Computed values

cubic perovskite BaFeO3, Ta on the Ba site (TaBa), site fraction 1/8; PBEsol; cell length a 3.886 Å; average distance from the dopant site to its 12 nearest neighbors 2.529 Å; relative change in volume per atom -0.446 %
tetragonal Y3Fe4B4C3 (#139); HSE06; maximum atom-resolved spin moment 2.943 μ_B
hexagonal TaZn3 (#194), (0001) slab, thickness t = 15.5 Å; vdW-DF3-opt1 (remark: doubtful: it includes the strain energy of another functional's geometry); γ_surf 2.1 J/m^2
orthorhombic Pd3Au3Cu2 (#71), (100) slab, thickness t = 9.8 Å; HSE06; calculated band gap Eg 0.0 eV
Nb2CSe2, sheet; r²SCAN+SOC; electronic density of states near the Fermi level (within about 0.4 eV) 0.235 states/eV per atom
tetragonal Sc2In3 (#83), (100) slab, thickness t = 10.6 Å; r²SCAN+SOC; calculated band gap Eg 0.0 eV
Pb2CdSe2Te (P-3m1); PBEsol (remark: doubtful); average high-frequency dielectric constant 21.46; directionally averaged long-wavelength refractive index 4.633
tetragonal Ca5LaAg4Ga2 (#123), middle one of the dopant pairs; TM; electronic density of states near the Fermi level (within about 0.4 eV) 0.693 states/eV per atom
tetragonal Ni5ZnP (#123), C on the P site (CP), site fraction 1/4; HISS; electronic density of states near the Fermi level (within about 0.4 eV) 0.495 states/eV per atom
monoclinic Hf4NbC2N3 (#8), (010) slab, thickness t = 9.0 Å; PET-MAD-S 1.6 (machine-learned potential); γ_surf 1.6 J/m^2
orthorhombic ZrNiInSe3 (#63), neutral Zr vacancy (VZr), 36-site supercell; optB88-vdW; electronic density of states near the Fermi level (within about 0.4 eV) 0.631 states/eV per atom
orthorhombic Hf8InGaC4Te2 (#44); MACE-MPA-0 (machine-learned potential); formation enthalpy -0.8 eV atom⁻¹
orthorhombic NaPd3Si2 (#44), neutral Si vacancy (VSi) (site 1 of 2), 36-site supercell; r2SCAN; average outward relaxation of the first-neighbor shell around the defect 0.001 Å; maximum host-atom displacement 0.203 Å
monoclinic Fr4Mg2Se3S (#8); PBEsol; V/N 37 Å³/atom
orthorhombic SrAuP (#36), (010) slab, thickness t = 11.5 Å; r2SCAN; calculated Eg^dir 0.241 eV
triclinic copper(II) titanate (#2), neutral Ti-on-Cu antisite defect (TiCu), 30-site supercell; PBEsol (remark: doubtful); calculated max. energy gap near EF 0.824 eV